DFT (r2SCAN) gives TiMnAl2 in P4/mmm a DOS at the Fermi level of 0.58 per eV per atom.
DFT (r2SCAN) gives MgRh2IrO6 in R3 a Rh 4d orbital occupancy per atom of 7.3, an occupied Rh 4d band center relative to the valence band maximum of -2.55 eV, an Ir 5d orbital occupancy per atom of 6.7, an occupied Ir 5d band center relative to the valence band maximum of -3.30 eV, an O 2p orbital occupancy per atom of 5.0 and an occupied O 2p band center relative to the valence band maximum of -4.74 eV.
DFT (r2SCAN) gives ScPt5 in Cmmm a reflectance (λ = 450 nm) of 59 %, a reflectance (λ = 550 nm) of 59 %, a reflectance (λ = 633 nm) of 60 % and a reflectance (λ = 650 nm) of 60 %.
DFT (r2SCAN) predicts that La3Co2Si2N3 in I4/mmm has an elastic stiffness C11 of 238 GPa, an elastic stiffness C12 of 104 GPa, an elastic stiffness C13 of 95.7 GPa, an elastic stiffness C33 of 300 GPa, an elastic stiffness C44 of 78.2 GPa and an elastic stiffness C66 of 92.6 GPa.
DFT (r2SCAN) gives AgAuZn in Imm2 a color coordinate L* of 91, a CIELAB red-green coordinate a* of 2, a CIE b* of 13 and a chroma C* of 13.
r2SCAN+U predicts that Cs2KPuCl6 in P21/c has a modulus of the potassium nuclear quadrupole coupling e²Qq/h of 0.366 MHz and a highest K NQR frequency of 0.205 MHz.
r2SCAN+U predicts that MnH2P2O7 in C2/c has a Pugh's ratio B/G of 1.85, a speed of longitudinal sound waves of 6.04 km/s, a shear-wave speed c_s of 3.38 km/s, a Debye-averaged speed of sound of 3.77 km/s, a Debye temperature θ_D of 507 K and an amorphous limit of the lattice thermal conductivity of 1.5 W/mK.
DFT (r2SCAN) predicts that ScRhGa5 in P4/mmm has a ⟨q_Bader⟩(Sc) of 1.44 e, a ⟨q_Bader⟩(Rh) of -1.08 e and a ⟨q_Bader⟩(Ga) of -0.07 e.